Formula	Symmetry	System	Functional	Remark	Surface energy [J/m²]
Ti₅Ru₄Pd(110)	P4/mmm, no. 123	d_slab = 8.7 Å	r²SCAN	-	2.35
MnFe5Ni4	P4mm	(110) surface, 5.2 Å film	MEAM (force field)	-	2.09
ZrSb(010)	Cmcm, no. 63	d_slab = 15.6 Å	GGA-PBEsol	-	1.05
Mg₃Hf₂TiN₆(100)	C2/m, no. 12	d_slab = 19.8 Å	r²SCAN+D3(BJ)+SOC	doubtful: it includes the strain energy of another functional's geometry	1.57